thermal ALD of Ru on Ru(10$\bar{1}$1) using Ru(Me-amd)2(CO)$_{2}$ followed by O$_{2}$ and then H$_{2}$, doses: 10 Pa for 2 s then 100 Pa for 10 s then 100 Pa for 10 s, with 5 s purges, Me-amd: N,N'-dimethylacetamidinate by a mean-field microkinetic model on optB88-vdW//rev-vdW-DF2 (worse than guessing on published processes) (remark: this model missed its lab check; the precursor already loosens a ligand as it lands; the model has no sink for the precursor's carbon, so any that stays limits growth; no sign that the precursor is stable; saturation is unsure, as dense layers rebuild the surface) -> ALD window upper limit (scan range 50–400 °C) 400 °C
thermal ALD recipe for Cu on Cu(111) (Cu(acac)2 dose, purge, N$_{2}$O dose, purge), doses: 10 Pa for 2 s then 100 Pa for 10 s, with 5 s purges, acac: acetylacetonate by a mean-field microkinetic model on rev-vdW-DF2 (worse than guessing on published processes) (remark: this model missed its lab check; the precursor already loosens a ligand as it lands; the model has no sink for the precursor's carbon, so any that stays limits growth; no sign that the precursor is stable; saturation is unsure, as dense layers rebuild the surface; the precursor may go on decomposing, so the real window may end far lower; the film may be impure) -> ALD window upper limit (scan range 50–400 °C) 325 °C